Within r²SCAN, the point defect Ru_Sc in Al7 N8 Sc1 in Cm, monoclinic (ordered alloy) is found to have a closest ruthenium–nitrogen distance, charge state 0 of 2.00 Å, an off-center displacement of Ru (charge state 0) of 0.18 Å, a closest ruthenium–nitrogen distance, charge state -2 of 2.13 Å and an off-center displacement of Ru (charge state -2) of 0.38 Å.